Computed values

SrRhAl4Si2 in P4/mmm was studied in DFT (r2SCAN), where its heat of formation equals -0.58 eV per atom.

MgLaNi2Zn2 in P-3m1 was studied in DFT (r2SCAN), where its heat of formation equals -0.28 eV per atom.

Within rVV10, Ge3S2Se4 in P3m1 is found to have a heat of formation of -0.13 eV per atom.

In2SnF4 in I4/mmm was studied in MS0 (remark: doubtful: it includes the strain energy of another functional's geometry), where its heat of formation equals -1.81 eV per atom.

Within DFT-PBEsol, Cu2InBTeSe3 in P1 is found to have a heat of formation of -0.17 eV per atom.

Within DFT-PBEsol, HfTi2C3 in P3m1 is found to have a heat of formation of -0.61 eV per atom.

Within hybrid DFT (HSE06), PdNiIn2 in Fm-3m is found to have a heat of formation of -0.44 eV per atom.

Within DFT-PBEsol, NbMn4Cd in F-43m is found to have a heat of formation of 0.04 eV per atom.

TiNb2RuN4 in Pmm2 was studied in r2SCAN+SOC, where its heat of formation equals -0.96 eV per atom.

Within r2SCAN+rVV10+SOC, Sc2HfN2 in R-3m is found to have a heat of formation of -1.74 eV per atom.

Y2MnCo2 in Immm was studied in MACE-MPA-0 (machine-learned potential), where its heat of formation equals -0.16 eV per atom.

Within DFT (r2SCAN), AlSbO4 in P2/c is found to have a heat of formation of -2.30 eV per atom.

Within MS-B86bl, chalcopyrite CuGaSe2 is found to have a heat of formation of -0.41 eV per atom. Measurements on it find a formation enthalpy of -316.6 kJ/mol.

Within SCAN+rVV10, Mg2CdO3 in P-6m2 is found to have a heat of formation of -2.31 eV per atom.

Within DFT-PBEsol, BaRuCuGe2 in I-4m2 is found to have a heat of formation of -0.35 eV per atom.

Y2RuZn2 in I4/mmm was studied in r2SCAN+D3(BJ) (remark: doubtful: it includes the strain energy of another functional's geometry), where its heat of formation equals -0.33 eV per atom.

ScMg2Sb in P4/mmm was studied in rev-vdW-DF2 (remark: doubtful: it includes the strain energy of another functional's geometry), where its heat of formation equals -0.38 eV per atom.

Within vdW-DF3-opt1, ordered In0.5Al0.25Ga0.25S0.5Te0.5 in Pm is found to have a heat of formation of -0.43 eV per atom.

CoSi in P6_3/mmc was studied in RPA@PBEsol (remark: doubtful: it includes the strain energy of another functional's geometry), where its heat of formation equals -0.19 eV per atom. When CoSi (P213) is measured, the formation enthalpy is -0.5198 eV/atom.

Ag2HgSnS3Te in Cm was studied in rev-vdW-DF2, where its heat of formation equals -0.22 eV per atom.

SrAu3Ag2 in P6/mmm was studied in vdW-DF-cx, where its heat of formation equals -0.35 eV per atom.

Within vdW-DF2, NbRu in Pmmn (remark: doubtful: it includes the strain energy of another functional's geometry) is found to have a heat of formation of 0.12 eV per atom.

Within BEEF-vdW, NaSbOCl4 in C2/m is found to have a heat of formation of -1.19 eV per atom.

Within rVV10, ZrSnS3Te in P3m1 is found to have a heat of formation of -0.88 eV per atom.